Calculated properties

formula	space group	theory	computed band gap [eV]
trigonal Rh2 Ru1	P-3m1	hybrid DFT (HSE06)	0.00